DFT results

* Ge3Si (P63mc), +3% shear strain between [0001] and [1-100]: GW (G0W0 from PBE) (remark: doubtful: the step to a band edge, which was taken from another method's bands, may not hold here) computed smallest valence-to-conduction band gap at the same k-point 0.666 eV
* MoCoSi4 (Cmme): GGA-PBE density of states N(E) averaged over approximately EF ± 0.4 eV 0.473 states/eV per atom
* TaSi4C3Ge2 (R3m): r²SCAN+rVV10 density of states N(E) averaged over approximately EF ± 0.2 eV 0.323 states/eV per atom
* HfSrSb6 (Cm), at 3 gigapascals: RPBE V/N 28 Å3/atom
* TiGeO4 (Cmmm), -0.5% biaxial strain in the (010) plane: rigid-ion Morse (force field) V/N 10 Å3/atom
* Mo3NbN4 (P-6m2), P-6m2 atomic arrangement with 12% mixed pairs: GGA-PBE a-axis length 2.879 Å, unit-cell edge length c 22.90 Å, ρ 8.823 g/cc, mean NN distance 2.189 Å
* Pd9PtFe2 (P4/mmm): DFT-LDA density of states N(E) averaged over approximately EF ± 0.4 eV 1.122 states/eV per atom, spin polarization P close to the Fermi level -24.47 %, largest single-site spin moment (m_max) 3.108 μ_B
* AlNi4Ti (F-43m): r²SCAN a-axis length 6.594 Å, ρ 7.174 g/cc, mean NN distance 2.463 Å, distance from nickel to the closest atom in its first coordination shell 2.328 Å, maximum first-shell Ni–neighbour separation r_max 2.335 Å